First-principles data

With r2SCAN meta-GGA, we obtain for Hf₂Pd₈P in Immm an interband part of Im ε(ω) at a photon energy of 3 eV of 17 and an interband part of Im ε(ω) at a photon energy of 5 eV of 11.